| formula | space group | system | method | remark | result |
|---|---|---|---|---|---|
| scission of surface-bound RhH(CO)₄ into surface-bound RhH(CO)₃ and CO on Rh(111) predosed with H to 9.9 atoms/nm² | - | A = 1.01 nm² | harmonic transition-state theory on RPBE//rev-vdW-DF2 | an adsorbed state may be short-lived; it may split as it lands; may be too fast, as any rise to the separated fragments isn't counted | log10 of the forward rate constant in s⁻¹ (200 °C) 12.5; log10 of the forward rate constant in s⁻¹ (300 °C) 12.5; log10 of the forward rate constant in s⁻¹ (400 °C) 12.5 |
| WO₃ with an amorphous structure | - | reaction W-O + HCl → W-Cl + H-O of one molecule with one W-O bond, at one 1.7 Å bond picked for a low transition state, with the attacked W bonded to 5 O, and the leaving O to 1 W, in the product | r2SCAN+rVV10 | a learned potential made the glass; other bonds change too; its cells are open ones, with large voids; the attacked bond doesn't fully break | distance from the attacked W to the leaving O 1.86 Å; distance from the attacked W to the molecule's Cl 2.57 Å; distance from the molecule's Cl to the transferred H 2.86 Å; distance from the leaving O to the transferred H 0.97 Å |
| initially clean GaAs(110) with 4.4 adsorbed HCl molecules per nm² | - | removal of one surface atom as GaCl3(g), cell area 1.35 nm² | RPBE//r2SCAN+rVV10 | not checked against measurements; an upper bound | removal energy (at the easiest site found, with any ligands taken from the surface) 1.94 eV |
| 2H-AlN | - | Ti dopant on an Al site, charge 0, spin 1/2, about Cs symmetry, nucleus: N with 3 Al at 1.87 to 1.90 Å and 1 Ti at 1.96 Å, 1.96 Å from the atom with the most spin | HSE06 hybrid DFT | - | net p spin on the atom (in its PAW sphere) -0.009 electrons |
| ordered Mg₀.₂₅Zn₀.₇₅Se | P-43m | As dopant on a Zn site, atomically ordered alloy | r2SCAN with HSE06 band edges | - | zero phonon line (hole capture at charge 0) 1.75 eV; relaxation energy (hole capture at charge 0) 0.88 eV; mean phonon energy (hole capture at charge 0) 15 meV; lower bound on the Huang Rhys factor (hole capture at charge 0) 57.9; classical barrier to nonradiative capture (hole capture at charge 0) 0.21 eV; emission width at 300 K (hole capture at charge 0) 0.51 eV |
| SiO₂/relaxed Si₀.₇₅Ge₀.₂₅(001) | - | O atom (bonded to 2 Si at 1.62 to 1.68 Å with an angle of 116°; 3.0 Å from the defect's centre; 0.4 Å into the amorphous SiO2 from the interface) at a Ge dangling bond (backed by two Si and one Ge) (charge 0; spin moment 1 μB; 1.4 Å into the Si0.75Ge0.25 from the interface) in a stack | PBEsol ΔSCF on HSE06 geometries | atoms' shifts narrowly missed their lab check; one small model of the interface; the alloy is an ordered stand-in | initial-state part of the O 1s shift (relative to the mean line inside the amorphous SiO2 without the defect) -0.13 eV; final-state (screening) part of the O 1s shift (relative to the mean line inside the amorphous SiO2 without the defect) -1.26 eV |
| a-In–Ga–Zn–O with cation ratio In:Ga:Zn = 2:1:3 | - | Ga atom (bonded to 4 O; to 5 O without the defect; 2.15 Å from the defect) at an O vacancy (charge 0; the missing O was bonded to 2 In, 1 Ga and 1 Zn; nearest metals In at 1.7 Å, Zn at 1.9 Å, Ga at 2.1 Å, In at 2.7 Å and Zn at 3.7 Å) | HSE06 on r2SCAN geometries | such values missed their lab check; a learned potential made the glass | quadrupole coupling C_Q of ⁷¹Ga 26.4 MHz |
| GaInO₄Zn | P2/m | defect pair of a N dopant on an O site and a Sn dopant on an In site, ordered cations, In site: 6 O, ⟨d⟩ = 2.19 Å, O site: 1 Ga + 3 In, ⟨d⟩ = 2.15 Å, M = 1 μB (q = +1) and 0 μB (q = 0) | r2SCAN meta-GGA | the pair isn't bound at some charges; such barriers missed their lab check, and real ones can be far lower | classical capture barrier from the configuration-coordinate curves (electron capture at charge +1) 0.14 eV |